Compound & Space group & System & Theory & Remark & Result \\
\hline
amorphous SiO₂ with 4.1 OH/nm² & - & reaction [C2F3O2]* + MoCl5 → Cl* + [C2F3O2]MoCl4 at a full inhibitor layer of CF3COOH (bound by CF3COOH + OH* → C2O2F3* + H2O; 3.4 per nm²), less one molecule per cell,, 1.45 nm² cell, gas at 10 Pa & transition-state theory on r2SCAN+rVV10 & not checked against measurements; one patch of a glass that a learned potential made; the slab has a lower form; with estimated vibrations & log10(r_net / s⁻¹) per site at 250 °C, competing reactions neglected -13.4; log10(r_net / s⁻¹) per site at 400 °C, competing reactions neglected -10.6; log10(r_net / s⁻¹) per site at 550 °C, competing reactions neglected -8.8 \\
pristine Cu(111) & - & reaction C4H9S* + H2O → BuSH + OH* at a full inhibitor layer of butanethiol (bound by BuSH → C4H9S* + ½ H2; 6.1 per nm²), 1.48 nm² cell & rev-vdW-DF2//r2SCAN+rVV10 & r2SCAN+rVV10 missed its lab check on layers' densities and losses; a higher saddle may lie on the way & transition-state energy relative to the separated reactants 0.96 eV; maximum activation energy from any minimum along the reaction path 0.75 eV \\
pristine Ru(0001) & - & reaction Ru(chd)(CO)3 → Ru(chd)(CO)3* (between the inhibitors; Ru(chd)(CO)3 = tricarbonyl(1,3-cyclohexadiene)ruthenium) at a full inhibitor layer of butanal (bound by butanal → C4H7O* + ½ H2; 3.8 per nm²), less one molecule per cell,, 1.57 nm² cell, gas at 10 Pa & transition-state theory on rev-vdW-DF2//r2SCAN+rVV10 & not checked against measurements; from a constrained structure, not a true saddle; the inhibitors move aside, over an unknown barrier; the top may be a constrained point on the way into the layer; with estimated vibrations & common logarithm of the forward reaction rate coefficient (per second, from the adsorbed state) at 250 °C 6.5 \\
gaseous Te(tBu)F & - & name: (tert-butyl)fluorotellurium & ωB97X-D3(BJ) & - & zero-point energy E_ZP 3.372 eV \\
SnO2 (P42/mnm) with Hf on 2.08% of the Sn sites (5.7×10²⁰ cm⁻³) & - & periodic array of neutral dopants, at the undoped r2SCAN lattice, no spin-orbit coupling & r2SCAN meta-GGA & not checked against measurements & Ω_cell × rms electron–dopant matrix element M_kk′ for k and k′ 0.57 Å⁻¹ apart at 1.07 eV from the band edge 59 eV Å³ \\
2×2 Ga adatom structure of clean GaN(0001) & - & reaction SiH4(g) → SiH3* + H* (dissociative adsorption; SiH3 goes to the Ga adatom and H to the Ga rest atom) at an adatom and the nearest rest atom (bare Ga and bare Ga), 1.05 nm² cell & r2SCAN+rVV10 & other bonds change too & ΔZPE‡ (transition state minus adsorbed state) -0.03 eV; ZPE correction to the apparent activation barrier, measured from the separated reactants 0.01 eV \\
amorphous mixed oxide of indium, gallium and zinc in the atomic proportions 5:1:3 & - & O atom (bonded to 4 In; 2.71 Å from the defect) at an O vacancy (charge 0; the missing O was bonded to 4 In; nearest metals In at 1.8 Å, In at 2.2 Å, In at 2.3 Å, In at 2.5 Å and In at 3.7 Å) & HSE06 on r2SCAN geometries & such values missed their lab check; a learned potential made the glass & nuclear quadrupole coupling constant C_Q of ¹⁷O 3.08 MHz \\
aqueous [Ce(H₃SiO₄)(H₂O)₇]²⁺ ion & - & dodecahedral, doublet, ligand bound by 1 O, protonated at O ×3; ligand, in any protonation state: silicate & B3LYP-D4/C-PCM with no outer waters & - & distance from the most positive H to its bonded O atom 0.970 Å; zero-point energy correction 558.9 kJ/mol; coordination number of Ce 8 \\
the gas-phase dissociation GeMeF2 → GeF2 + CH3 & - & - & B2GP-PLYP-D3(BJ)//ωB97X-D3(BJ) & not checked against measurements & energy required to break the bond at T = 0 K 0.99 eV \\
zinc-blende GaSb & F-43m & F on Sb's site & r2SCAN+rVV10 & - & F–Ga nearest-neighbour bond length for charge 0 2.04 Å; fluorine displacement from the lattice site in the 0 charge state 1.15 Å; F–Ga nearest-neighbour bond length for charge -2 1.92 Å; fluorine displacement from the lattice site in the -2 charge state 1.25 Å \\
Zn–Zn pair (neutral atoms, isolated) & - & lowest electronic state found, spin-unrestricted & scalar-relativistic r2SCAN & spin-contaminated, so the true ground state's may differ & twice the total spin projection (2S_z) at 1 Å 2 \\
reaction of water with SiH₂(SiH₃)-Cl (a cluster model for silicon previously etched with a halogen) that breaks the Si-Cl bond in aqueous solution & - & 3 further explicit waters, in pure water, associative path & r2SCAN-D4/SMD//B3LYP-D4 & this method missed its lab check & free energy of the pre-reaction complex with respect to the isolated reactants at 25 °C 19.8 kJ/mol; ΔG of the adduct intermediate with respect to the separate reactants at 25 °C 15.4 kJ/mol; G_rel of the second TS (Si–Cl bond rupture with 2 H transfers, 25 °C, isolated reactants = 0) 14.5 kJ/mol; ΔG(separated reactants → product complex) at 25 °C -7.1 kJ/mol \\
IGZO & P2/m, #10 & Si at the Ga position paired with Li at the Zn position, with its cations ordered, in its lowest form at each charge & HSE06 hybrid DFT & not checked against measurements & algebraically smallest eigenvalue of P_ij, the elastic dipole tensor, in the 0 charge state (positive if the crystal expands) -9.2 eV; P_2 (q = 0), elastic dipole tensor eigenvalue with P_1 ≤ P_2 ≤ P_3 (positive for expansion) -5.3 eV; maximum eigenvalue of the elastic dipole tensor P_ij for q = 0 (positive = expansive) -2.8 eV \\
Sc₅Rh₂In₄ & Pbam, #55 & r2SCAN structure, axes c < a < b & HSE06 hybrid DFT & - & v_F (Fermi-surface average) 5.40 ×10⁵ m/s \\
a free-standing (010) film of 8 cation layers cut from antipolar orthorhombic (Pbca) Hf0.5Zr0.5O2 & - & indexed on a 10.0 × 5.2 × 5.1 Å cell, Hf and Zr in alternate planes, bare & r2SCAN+rVV10 & not checked against measurements; the k-mesh can miss a band edge & IE (higher-E_vac face) 8.31 eV; ionization energy of the surface with the lower vacuum level 7.34 eV; electron affinity χ on the side with the higher vacuum level 4.87 eV; E_vac − E_CBM on the side where the vacuum level is lower 3.89 eV; computed band gap E_g (counting any surface states) 3.44 eV \\
single interstitial Au atom in a-Ta₂N & - & relaxed from the largest voids, mean over sites & r2SCAN meta-GGA & a learned potential made the glass & Bader charge of Au at the transition state of the easiest hop -1.24 e; Bader volume of Au at the saddle point of the lowest-barrier hop 22.3 Å3; magnetic moment of Au at the easiest hop's saddle 0.0 Bohr magnetons; Au nearest-neighbor distance in the transition state of the easiest hop 2.48 Å \\
Mo(C₆H₆)₂(a) → Mo(C₆H₆)(a) + C₆H₆(a) on the molybdenum (110) surface & - & - & rev-vdW-DF2 & this method missed its lab check; the path may rise further; only an estimate, as no saddle converged & forward activation barrier from the adsorbed reactant 0.06 eV; transition-state energy relative to the gas-phase reactant -1.97 eV \\
beryllium-doped ZnO, rocksalt phase, doping level 25% of cation sites & - & stress-free, one quasi-random Zn36Be12O48 cell & r2SCAN+rVV10 & - & effective coordination number of Zn 5.3; average bond length of Zn 2.090 Å; effective coordination number of Be 3.2; average bond length of Be 1.605 Å; effective coordination number of O 3.2; average bond length of O 1.835 Å \\
wurtzite AlN co-doped with Zn (8.33% of cation sites) and Hf (8.33% of cation sites) & - & (0001) film at +2% biaxial strain, one quasi-random Al40Zn4Hf4N48 cell & r2SCAN meta-GGA & not checked against measurements & a 3.229 Å; c 4.941 Å \\
hexagonal lanthana & P-3m1, #164 & vanadium at the La position & r2SCAN with HSE06 band edges & less sure for a partly filled d or f shell; r2SCAN misplaces the host's 4f levels; a charge may not be stable; an unsure finite-size correction; the host's gap may be too narrow; this method missed its lab check & (2−/4−) defect level above the top of the valence band 5.15 eV; (2−/4−) defect level below the bottom of the conduction band 0.14 eV \\
SiHCl₃ + CH₃OH → SiHCl₂OCH₃ + HCl (gas-phase protonolysis) & - & - & PBE0-D3(BJ)//ωB97X-D3(BJ) & - & ΔH_rxn at 298 K -20.7 kJ/mol \\
gaseous NbCl4(SMe) & - & name: tetrachloro(methanethiolato)niobium & ωB97M-V without VV10//ωB97X-D3(BJ) & not checked against measurements & mean electronic polarisability at zero frequency 21.1 Å3 \\
diamond cubic silicon & - & substitutional vanadium, charge -1, 2 unpaired electrons & r2SCAN meta-GGA & - & V off-site displacement Δr 0.00 Å \\
amorphous mixed oxide of indium, gallium and zinc in the atomic proportions 2:1:2 & - & O atom (neighbours In at 2.14 Å (which has 5 O), In at 2.15 Å (6 O), In at 2.18 Å (6 O), Ga at 2.28 Å (5 O)), defect-free, quenched sample 4, 1 eV broadening, energy scale calibrated to ZnO's measured peak & r2SCAN with a full core hole & not checked against measurements; a learned potential made the glass & cross section at the 1st of 4 maxima in the O K-edge NEXAFS spectrum 1.04 Mb; σ_peak (O K-edge, 2nd of 4 peaks) 0.80 Mb; σ_peak (O K-edge XAS, peak 3 of 4) 0.64 Mb; O K-edge NEXAFS peak height (absolute cross section, 4th of 4 peaks) 0.33 Mb \\
gas-phase ion-pair process e⁻ + MoCl₄(OH) → MoCl₄⁺ + OH⁻ + e⁻ & - & - & ωB97M-V//ωB97X-D3(BJ) & not checked against measurements & thermochemical threshold E_th(0 K) 9.66 eV \\
AlN (wurtzite), Lu content 16.7% of cation sites & - & (0001) film at +3% biaxial strain, one quasi-random Al40Lu8N48 cell & DFT (PBEsol) & not checked against measurements & open-circuit LA velocity along c, v_L^D 7.55 km/s \\
electron-impact ion-pair formation from gas-phase NbOF₃ giving NbF₃⁺ and O⁻ & - & - & PBE0-D3(BJ)//ωB97X-D3(BJ) & not checked against measurements & thermochemical threshold E_th(0 K) 14.52 eV \\
the reaction EtCpH* → (EtCp)* + H* on Ir(211) & - & EtCpH: 1-ethylcyclopentadiene & optB88-vdW//rev-vdW-DF2 & the same calculation in rev-vdW-DF2 missed its lab check & forward activation barrier from the adsorbed reactant 0.78 eV; transition-state energy relative to the gas-phase reactant -2.62 eV \\
layered hexagonal (held flat) ZnO with Be on 50% of the cation sites & - & stress-free, one quasi-random Zn24Be24O48 cell & HSE06 on r2SCAN+rVV10 geometries & not checked against measurements & valence-band maximum relative to that of the wurtzite phase, aligned at the anions 0.01 eV; shift of the conduction band minimum from its wurtzite-phase value, referenced to the anions -0.05 eV \\
fluorinated α-Al2O3(0001), with 15.3 F per nm² & - & ligand transfer F* + AlCl3 → Cl* + AlFCl2, which hands Cl to a top Al atom (originally bonded to 3 O and 3 F), 1.37 nm² cell & transition-state theory on rev-vdW-DF2//r2SCAN+rVV10 & r2SCAN+rVV10 missed its lab check on barriers; a surface atom is also pulled from its site; the products lie above the transition state & log10 of the rate per vacant site in s⁻¹ for barrier crossing from the gas phase, 1 Torr and 150 °C -13.3; log10 of the rate per vacant site in s⁻¹ for barrier crossing from the gas phase, 1 Torr and 250 °C -10.5; log10 of the rate per vacant site in s⁻¹ for barrier crossing from the gas phase, 1 Torr and 350 °C -8.5; lg(k/s⁻¹) at 150 °C, reactant already adsorbed -5.0; lg(k/s⁻¹) at 250 °C, reactant already adsorbed -1.7; lg(k/s⁻¹) at 350 °C, reactant already adsorbed 0.6 \\
single gas-phase pair of neutral Nb and Au atoms & - & lowest electronic state found, head-on collision, by centre-of-mass energy & scalar-relativistic CCSD(T) & not checked against measurements & minimum internuclear distance at a collision energy of 1 eV 1.955 Å; minimum internuclear distance at a collision energy of 3 eV 1.866 Å; minimum internuclear distance at a collision energy of 10 eV 1.687 Å; minimum internuclear distance at a collision energy of 30 eV 1.465 Å; minimum internuclear distance at a collision energy of 100 eV 1.201 Å; minimum internuclear distance at a collision energy of 300 eV 0.967 Å \\
gaseous CHI2 & - & name: diiodomethyl radical & B2GP-PLYP-D3(BJ)//ωB97X-D3(BJ) & not checked against measurements & vertical ionization potential 7.68 eV; vertical EA 0.86 eV; adiabatic electron affinity 1.83 eV; vertical detachment energy of the anion 2.66 eV \\